Simulation summary

## substitutional Ge at the Ta site 4.2 Å below the Si-terminated TaSi2(10-12) surface
rev-vdW-DF2 results
height of Ge above the clean surface's top atoms: -3.84 Å
displacement of Ge from the lattice site: 0.65 Å
distance from Ge to the nearest Si: 2.52 Å
distance from Ge to the nearest Ta: 2.75 Å
Bader charge of Ge: -0.15 e
largest displacement of a host atom: 0.40 Å

## the aqueous cleavage of the Si-O bond of SiF2-O in the ring SiF2O(SiH2O)3 (a cluster model of SiO2) by HF with H3O⁺, 3 further explicit waters, etchant at 1 mol/L, its parts already together, associative path
LC-ωPBE-D3(BJ)/SMD//B3LYP-D4 results
remark: this method missed its lab check; the change with temperature is unreliable
log10 of the Eyring rate per bond in s⁻¹ (80 °C, 1 mol/L of preassociated etchant): 2.6

## intermetallic NiAl [Pm-3m], S_Al
RPBE results
remark: not checked against measurements
formation energy relative to that of S's most stable site (extreme Ni-rich limit, where a native defect costs no energy): 0.00 eV
formation energy relative to that of S's most stable site (extreme Al-rich limit, where a native defect costs no energy): 0.92 eV
formation energy relative to that of S's most stable site (chemical potentials midway between their two extremes): 0.01 eV

## Te at the Σ5 (210)[001] symmetric tilt grain boundary in fcc Ag, substituting on the most open Ag site, one solute atom per 0.75 nm²
r2SCAN results
remark: this method missed its lab check
segregation energy from a substitutional site in bulk Ag (negative if bound): -0.60 eV

## MFM capacitor at V = 0 (film: Pca21 Hf0.5Zr0.5O2 (001), both electrodes: W (110)), 8 cation layers thick, ordered alloy, bcc W strained to match the film, abrupt single-domain model, polarization referenced to cubic fluorite, top interface with all outermost cations replaced by La and 1/2 O removed per outermost cation, polarization pointing toward that interface
PBEsol on r2SCAN+rVV10 geometries results
remark: not checked against measurements
out-of-plane electric field in the film (negative if it opposes the polarization): 0.5 MV/cm

## Ca-V co-doped wurtzite AlN with 4.17% Ca and 2.08% V on the cation sites, zero stress, one Al45Ca2VN48 special quasirandom structure (SQS)
r2SCAN results
remark: not checked against measurements
lattice constant a: 3.138 Å
lattice constant c: 5.007 Å

## gaseous As(vinyl), name: vinylarsenic
PBE0-D3(BJ)//ωB97X-D3(BJ) results
remark: not checked against measurements
vertical ionization energy: 8.36 eV
adiabatic ionization energy: 8.30 eV
vertical electron affinity: 0.95 eV
adiabatic electron affinity: 1.03 eV
anion vertical detachment energy: 1.04 eV

## cleavage of acac* into CH3CCHC(CH3)O* and O* on Co/Si-terminated CoSi(100), acac: acetylacetonate
rev-vdW-DF2 results
remark: the barrier may be too low, as DFT didn't follow the whole path
C-O distance in the transition state (breaking bond): 2.10 Å
magnitude of the transition state's imaginary frequency (rigid slab): 154 cm-1
net Bader charge on the adsorbate in the transition state: -2.15 e
zero-point correction to the forward barrier: -0.05 eV